Simulation summary

Formula, System, Functional, Remark, Dissociation energy at 0 K [eV]
SiBrI + H⁺ dissociation channel of isolated SiHBrI⁺, -, ωB97M-V//ωB97X-D3(BJ), not checked against measurements, 7.96
gas-phase dissociation InMe2(SiCl3)⁺ → InMe(SiCl3)⁺ + CH3, -, ωB97M-V//ωB97X-D3(BJ), not checked against measurements, 0.78
the gas-phase dissociation C2HF3⁺ → CF2=CH⁺ + F, parent molecule: trifluoroethylene, ωB97M-V//ωB97X-D3(BJ), not checked against measurements; a ground state's spin is unsure, 5.47
the gas-phase dissociation SeMeCl⁺ → SeMe⁺ + Cl, -, ωB97M-V//ωB97X-D3(BJ), not checked against measurements, 2.70
gas-phase dissociation HfCp(NH2)⁻ → HfCp + NH2⁻, -, ωB97M-V//ωB97X-D3(BJ), not checked against measurements, 4.06
the gas-phase dissociation WOCl4(NCMe)⁺ → WOCl4⁺ + MeCN, NCMe: acetonitrile, ωB97M-V//ωB97X-D3(BJ), not checked against measurements, 1.55
gas-phase dissociation Mg(OH)(OiPr)⁺ → Mg(OH) + OiPr⁺ (rearranged), -, ωB97M-V//ωB97X-D3(BJ), not checked against measurements, 0.80
gas-phase dissociation GeCl3(OPh)⁺ → GeCl2(OPh) + Cl⁺, -, ωB97M-V//ωB97X-D3(BJ), not checked against measurements, 8.52
gas-phase dissociation Ta(NEt)H3⁻ → TaH3⁻ + NEt, -, ωB97M-V//ωB97X-D3(BJ), not checked against measurements, 6.35
gas-phase dissociation ZrCl(NMe2)⁺ → ZrCl⁺ + NMe2, -, ωB97M-V//ωB97X-D3(BJ), not checked against measurements, 4.36
gas-phase dissociation TaF5(AsH3)⁺ (in loosely held pieces) → TaF5 + AsH3⁺, -, ωB97M-V//ωB97X-D3(BJ), not checked against measurements, 0.52
removal of one neutral chlorine atom from gaseous HfCl2(OH)2⁻ to leave HfCl(OH)2⁻, -, ωB97M-V//ωB97X-D3(BJ), not checked against measurements, 4.80
gas-phase dissociation InMe(vinyl)⁻ → InMe⁻ + C2H3, -, ωB97M-V//ωB97X-D3(BJ), not checked against measurements, 2.75
gas-phase dissociation Nb(NtBu)F2⁻ → Nb(NtBu)F⁻ + F, -, ωB97M-V//ωB97X-D3(BJ), not checked against measurements; a ground state's spin is unsure, 6.54
the gas-phase dissociation GaCl3(PMe3)⁻ → GaCl2(PMe3)⁻ + Cl, -, ωB97M-V//ωB97X-D3(BJ), not checked against measurements, 2.84
TaF(OH)⁻(g) → Ta(OH)(g) + F⁻(g), -, ωB97M-V//ωB97X-D3(BJ), not checked against measurements; a ground state's spin is unsure, 4.34
gas-phase dissociation AsMe2(SMe)⁻ → AsMe(SMe)⁻ + CH3, -, ωB97M-V//ωB97X-D3(BJ), not checked against measurements; the ion is at best metastable, 1.22
gas-phase dissociation Hf(SiMe3)Cl3⁻ → HfCl3 + SiMe3⁻, -, ωB97M-V//ωB97X-D3(BJ), not checked against measurements, 2.98
gas-phase dissociation BCl2(NEt2)⁺ → BCl2⁺ + NEt2, -, ωB97M-V//ωB97X-D3(BJ), not checked against measurements, 3.73
the gas-phase dissociation IrH(CO)2⁻ → Ir(CO)2⁻ + H, -, ωB97M-V//ωB97X-D3(BJ), not checked against measurements, 2.63
the gas-phase dissociation AuMe(PH3)⁺ → Au(PH3)⁺ + CH3, -, ωB97M-V//ωB97X-D3(BJ), not checked against measurements, 1.33
the gas-phase dissociation Ga(OMe)3⁺ (rearranged) → Ga(OMe)2 + OCH3⁺ (rearranged), -, ωB97M-V//ωB97X-D3(BJ), not checked against measurements, 1.93
the gas-phase dissociation WOCl4(SMe2)⁺ (in loosely held pieces) → WOCl3(SMe2)⁺ + Cl, -, ωB97M-V//ωB97X-D3(BJ), not checked against measurements; DFT may falsely share the charge between the ion's pieces, 1.23
gas-phase dissociation Pd(allyl)H⁻ → PdH + allyl⁻, -, ωB97M-V//ωB97X-D3(BJ), not checked against measurements, 2.39
gas-phase cleavage of the parent ion MoHCl3⁺ into the fragment ion MoHCl2⁺ and atomic Cl, -, ωB97M-V//ωB97X-D3(BJ), not checked against measurements, 3.63
gas-phase dissociation Rh(C5Me5)(CO)⁺ → Rh(C5Me5) + CO⁺, -, ωB97M-V//ωB97X-D3(BJ), not checked against measurements, 10.14
BCl + H⁺ dissociation channel of isolated BHCl⁺, -, ωB97M-V//ωB97X-D3(BJ), not checked against measurements, 8.62
MoO + Cl⁺ dissociation channel of isolated MoOCl⁺, -, ωB97M-V//ωB97X-D3(BJ), not checked against measurements, 9.46
the gas-phase dissociation ZrF2(NMe2)2⁺ → ZrF(NMe2)2⁺ + F, -, ωB97M-V//ωB97X-D3(BJ), not checked against measurements, 4.91
CN + H⁺ dissociation channel of isolated HNC⁺, parent molecule: hydrogen isocyanide, ωB97M-V//ωB97X-D3(BJ), not checked against measurements, 6.37
gas-phase dissociation Sn(NHMe)(NEtMe)⁺ → Sn(NEtMe)⁺ + NHMe, -, ωB97M-V//ωB97X-D3(BJ), not checked against measurements, 1.85
the gas-phase dissociation Cr(OH)⁺ → Cr + OH⁺, -, ωB97M-V//ωB97X-D3(BJ), not checked against measurements, 9.13